First-principles data

IrCoTiMg (F-43m) / DFT-r2SCAN / formation energy per atom: -0.5 eV atom⁻¹
Gd2S3-type yttria (Pnma) / DFT-r2SCAN / formation energy per atom: -3.8 eV atom⁻¹; vs experimental value: Y2O3 (C-type, Ia-3): formation enthalpy -1905 kJ/mol
InTlNa<sub>2</sub>I<sub>6</sub> (R3) / r²SCAN+rVV10 / formation energy per atom: -0.9 eV atom⁻¹
LiGeVO<sub>5</sub> (P2<sub>1</sub>/m) / DFT-r2SCAN / formation energy per atom: -2.2 eV atom⁻¹
antimony sulfoiodide (Pnma) / r²SCAN+rVV10 / formation energy per atom: -0.3 eV atom⁻¹; vs experimental value: SbSI (phase not stated): formation enthalpy -25.4 kcal/mol (vapour pressure measurement)
Bi<sub>4</sub>Sb<sub>2</sub>S<sub>9</sub> (C2/c) / r²SCAN+rVV10 / formation energy per atom: -0.3 eV atom⁻¹
Fe<sub>3</sub>TeO<sub>8</sub> (P2) / r²SCAN+U / formation energy per atom: -1.4 eV atom⁻¹
InPtRhZr (I-4m2) / DFT-r2SCAN / formation energy per atom: -0.9 eV atom⁻¹
GdCl<sub>2</sub>F (C2/c) / DFT-r2SCAN / formation energy per atom: -3.2 eV atom⁻¹
Cu<sub>2</sub>AsSe<sub>2</sub>S (Cmc2<sub>1</sub>) / DFT-r2SCAN / formation energy per atom: -0.2 eV atom⁻¹
ordered Cs<sub>0.25</sub>K<sub>0.5</sub>Li<sub>0.25</sub>I (Cmcm) / r²SCAN+rVV10 / formation energy per atom: -1.6 eV atom⁻¹
Ca<sub>4</sub>Mg<sub>4</sub>O<sub>17</sub>P<sub>4</sub>F<sub>3</sub> (C2) / DFT-r2SCAN / formation energy per atom: -3.1 eV atom⁻¹
Ca5P2 (C2/c) / r²SCAN+rVV10 / formation energy per atom: -0.9 eV atom⁻¹
CrPtYO<sub>6</sub> (P-31c) / DFT-r2SCAN / formation energy per atom: -2.0 eV atom⁻¹
AuBa<sub>6</sub>P (P-31c) / DFT-r2SCAN / formation energy per atom: -0.6 eV atom⁻¹
Pt<sub>4</sub>Pd<sub>8</sub>Ca (I4/mmm) / DFT-r2SCAN / formation energy per atom: -0.2 eV atom⁻¹
InCoTiHf (P4mm) / DFT-r2SCAN / formation energy per atom: -0.3 eV atom⁻¹
Cu<sub>2</sub>CoLa<sub>2</sub> (C2/m) / DFT-r2SCAN / formation energy per atom: -0.1 eV atom⁻¹
MnLiK<sub>2</sub>Cl<sub>5</sub> (Cmc2<sub>1</sub>) / r²SCAN+U+rVV10 / formation energy per atom: -2.0 eV atom⁻¹
HfPu<sub>3</sub>K<sub>4</sub>Te<sub>8</sub> (R-3m) / r²SCAN+rVV10 / formation energy per atom: -1.4 eV atom⁻¹
TbNiAl2 (Cmcm) / DFT-r2SCAN / formation energy per atom: -0.7 eV atom⁻¹
Hf2CoNiIr2Al2 (P-4m2) / DFT-r2SCAN / formation energy per atom: -0.9 eV atom⁻¹
CaAu10Bi (Pmmm) / DFT-r2SCAN / formation energy per atom: -0.2 eV atom⁻¹
Al<sub>3</sub>Ta<sub>2</sub>Ti<sub>3</sub> (Immm) / DFT-r2SCAN / formation energy per atom: -0.3 eV atom⁻¹
NpMnTlTe<sub>3</sub> (P2<sub>1</sub>/m) / r²SCAN+rVV10 / formation energy per atom: -0.8 eV atom⁻¹
FeBaF<sub>5</sub> (P2<sub>1</sub>/c) / r²SCAN+U / formation energy per atom: -3.4 eV atom⁻¹
U<sub>2</sub>FeSe<sub>5</sub> (C2/c) / DFT-r2SCAN / formation energy per atom: -1.3 eV atom⁻¹
Cs3PaU2As6 (C2/m) / r²SCAN+rVV10 / formation energy per atom: -0.9 eV atom⁻¹
GaTe (R-3m) / r²SCAN+rVV10 / formation energy per atom: -0.4 eV atom⁻¹; vs experimental value: GaTe (C2/m): formation enthalpy -78.8 kJ/mol (298 K, calorimetry)
Y2Mg5 (Ibam) / DFT-r2SCAN / formation energy per atom: 0.0 eV atom⁻¹
CrHgCl<sub>2</sub> (C2/m) / r²SCAN+U+rVV10 / formation energy per atom: -1.0 eV atom⁻¹
Ba3SrAs2N (Immm) / r²SCAN+rVV10 / formation energy per atom: -1.1 eV atom⁻¹